First-principles data

Calculations on vapor-phase SiH<sub>2</sub>Cl<sub>2</sub> addition to RuOF<sub>4</sub> producing Ru(SiH<sub>2</sub>ClO)ClF<sub>4</sub> with ωB97M-V//ωB97X-D3(BJ) (remark: spin-contaminated) yield an Eckart tunnelling factor κ for the highest singlet-path TS at 100 °C of 1, an Eckart tunnelling factor κ for the highest singlet-path TS at 200 °C of 1, an Eckart tunnelling factor κ for the highest singlet-path TS at 300 °C of 1 and an Eckart tunnelling factor κ for the highest singlet-path TS at 400 °C of 1.
With ωB97M-V//ωB97X-D3(BJ), we obtain for the gas-phase protolysis Rh(CH2CHCH2)3 + CH3C(O)OH → Rh(CH2CHCH2)2(CH3C(O)O) + CH3CHCH2 an Eckart tunnelling factor κ at 100 °C for the highest TS of 3.9, an Eckart tunnelling factor κ at 200 °C for the highest TS of 2.2, an Eckart tunnelling factor κ at 300 °C for the highest TS of 1.7 and an Eckart tunnelling factor κ at 400 °C for the highest TS of 1.5.
Calculations on the gas-phase oxidative addition Mo(EtCp)2 + HCl → MoH(EtCp)2Cl with ωB97M-V//ωB97X-D3(BJ) yield an Eckart-barrier tunnelling transmission coefficient at 100 °C for the highest saddle point along the triplet reaction path of 1.2, an Eckart-barrier tunnelling transmission coefficient at 200 °C for the highest saddle point along the triplet reaction path of 1.1, an Eckart-barrier tunnelling transmission coefficient at 300 °C for the highest saddle point along the triplet reaction path of 1.1 and an Eckart-barrier tunnelling transmission coefficient at 400 °C for the highest saddle point along the triplet reaction path of 1.1.
Calculations on the gas-phase protolysis Hf(N(CH3)2)4 + (CH3)3CNH2 → Hf((CH3)3CNH)(N(CH3)2)3 + HN(CH3)2 with ωB97M-V//ωB97X-D3(BJ) yield an Eckart tunnelling factor κ at 100 °C for the highest TS of 1.7, an Eckart tunnelling factor κ at 200 °C for the highest TS of 1.5, an Eckart tunnelling factor κ at 300 °C for the highest TS of 1.4 and an Eckart tunnelling factor κ at 400 °C for the highest TS of 1.3.
With ωB97M-V//ωB97X-D3(BJ), we obtain for the gas-phase ligand exchange Ti(CH3)2Cp2 + Si2H6 → TiH(CH3)Cp2 + CH3SiH2SiH3 an Eckart tunnelling factor κ at 100 °C for the highest TS of 1, an Eckart tunnelling factor κ at 200 °C for the highest TS of 1, an Eckart tunnelling factor κ at 300 °C for the highest TS of 1 and an Eckart tunnelling factor κ at 400 °C for the highest TS of 1.
With ωB97M-V//ωB97X-D3(BJ), we obtain for the metathesis reaction NbBr<sub>5</sub> + SiCl<sub>4</sub> → NbBr<sub>4</sub>Cl + SiBrCl<sub>3</sub> in the gas phase an Eckart tunnelling factor κ at 100 °C for the highest TS of 1, an Eckart tunnelling factor κ at 200 °C for the highest TS of 1, an Eckart tunnelling factor κ at 300 °C for the highest TS of 1 and an Eckart tunnelling factor κ at 400 °C for the highest TS of 1.
Calculations on the gas-phase protolysis Nb(CH3)3Cl2 + N2H4 → Nb(NH2NH)(CH3)3Cl + HCl with ωB97M-V//ωB97X-D3(BJ) yield an Eckart tunnelling factor κ at 100 °C for the highest TS of 1.3, an Eckart tunnelling factor κ at 200 °C for the highest TS of 1.2, an Eckart tunnelling factor κ at 300 °C for the highest TS of 1.1 and an Eckart tunnelling factor κ at 400 °C for the highest TS of 1.1.
Calculations on the gas-phase protolysis AlH(CH3)2 + CH3CH2OH → Al(CH3CH2O)(CH3)2 + H2 with ωB97M-V//ωB97X-D3(BJ) yield an Eckart tunnelling factor κ at 100 °C for the highest TS of 1, an Eckart tunnelling factor κ at 200 °C for the highest TS of 1, an Eckart tunnelling factor κ at 300 °C for the highest TS of 1 and an Eckart tunnelling factor κ at 400 °C for the highest TS of 1.
With ωB97M-V//ωB97X-D3(BJ), we obtain for the homogeneous gas-phase protolytic reaction between SiF<sub>2</sub>(OH)<sub>2</sub> and H<sub>2</sub>O producing SiF(OH)<sub>3</sub> and HF an Eckart tunnelling factor κ at 100 °C for the highest TS of 1.2, an Eckart tunnelling factor κ at 200 °C for the highest TS of 1.1, an Eckart tunnelling factor κ at 300 °C for the highest TS of 1.1 and an Eckart tunnelling factor κ at 400 °C for the highest TS of 1.1.
With ωB97M-V//ωB97X-D3(BJ), we obtain for the gas-phase abstraction Cu(P(CH3)3)(acac) + CH3 → Cu(CH3C(O)CHC(CH2)O)(P(CH3)3) + CH4 (acac: acetylacetonate) an Eckart tunnelling factor κ at 100 °C for the highest TS of 8.1, an Eckart tunnelling factor κ at 200 °C for the highest TS of 3.4, an Eckart tunnelling factor κ at 300 °C for the highest TS of 2.2 and an Eckart tunnelling factor κ at 400 °C for the highest TS of 1.8.
Calculations on the metathesis reaction MoO<sub>2</sub>(CH<sub>3</sub>)Br + Al(CH<sub>3</sub>)<sub>3</sub> → MoO<sub>2</sub>(CH<sub>3</sub>)<sub>2</sub> + Al(CH<sub>3</sub>)<sub>2</sub>Br in the gas phase with ωB97M-V//ωB97X-D3(BJ) yield an Eckart tunnelling factor κ at 100 °C for the highest TS of 1, an Eckart tunnelling factor κ at 200 °C for the highest TS of 1, an Eckart tunnelling factor κ at 300 °C for the highest TS of 1 and an Eckart tunnelling factor κ at 400 °C for the highest TS of 1.
With ωB97M-V//ωB97X-D3(BJ), we obtain for the gas-phase abstraction Cu(P(CH3)3)(acac) + NH2 → Cu(P(CH2)(CH3)2)(acac) + NH3 (acac: acetylacetonate) an Eckart tunnelling factor κ at 100 °C for the highest TS of 1, an Eckart tunnelling factor κ at 200 °C for the highest TS of 1, an Eckart tunnelling factor κ at 300 °C for the highest TS of 1 and an Eckart tunnelling factor κ at 400 °C for the highest TS of 1.